Simulation summary

- Si(100)-(2×1), with one Cl on each dimer atom, reaction SnCl4 → SnCl3* + Cl* (opening one of the surface's Si-Si bonds), 1.18 nm² cell: r²SCAN+rVV10 (remark: this method missed its lab check on barriers; a lower path may exist; its electronic state is in doubt) activation energy from the adsorbed state 2.33 eV, apparent barrier (transition state vs. separated reactants) 2.00 eV
- MeSO3H adsorbed on bare monoclinic WO3(001), coverage 0.92 per nm², intact: RPBE-D3//r²SCAN+rVV10 (remark: not checked against measurements) ΔE_ads (negative means binding) -0.85 eV